Simulation summary

We ran rVV10 on neutral interstitial niobium in triclinic As1 Nb1 O4 [#2] (supercell size: 36 atoms, reference: pure elements) and found that its formation energy is -0.42 eV.